Within DFT (PBEsol), the band of the O-C stretch of CH3 bonded to O (3 modes per cell) at the reacting site after the step O-H* + Si(nPr)(OMe)3 → O-Si(nPr)(OMe)2* + MeOH on amorphous SiO2 surface with 4.1 OH groups per nm² (1.5 nm² supercell) (remark: one small patch, and a learned potential made the glass; another conformer than in r2SCAN+rVV10; the product may have lower forms) is found to have a mean length of the bonds involved in the stretch of 1.435 Å.